A-lanthanum oxide, Si incorporated on the La sublattice adjacent to N incorporated on the O sublattice (Si$_{La}$–N$_{O}$), defect charge 0, O site with CN = 4, host d(O–La) = 2.37–2.45 Å
functional: r²SCAN
remark: such values missed their lab check, which had only other elements
initial-state La 3d binding-energy shift from the perfect crystal (one atom 2.8 Å from the defect's centre): -0.06 eV
initial-state La 3d binding-energy shift from the perfect crystal (mean over 2 atoms 3.1 Å from the defect's centre): 0.01 eV
initial-state La 3d binding-energy shift from the perfect crystal (mean over 2 atoms 3.8 Å from the defect's centre): 0.04 eV
initial-state La 3d binding-energy shift from the perfect crystal (one atom 4.0 Å from the defect's centre): 0.11 eV
initial-state La 3d binding-energy shift from the perfect crystal (mean over 2 atoms 5.7 Å from the defect's centre): -0.36 eV